Calculated properties

trigonal KTlAu2Te2 (space group P-3m1, no. 164) was studied in DFT-PBEsol, where its atomic volume equals 29.6 Å^3/atom.
Within DFT-HSE06, Cd3MgZn2Se5Te (space group Cm) is found to have an atomic volume of 27.5 Å^3/atom.